| Compound | Space group | Functional | Volume [Å³/atom] |
|---|---|---|---|
| Ni9Mg2Y | R-3m | r2SCAN | 13.0 |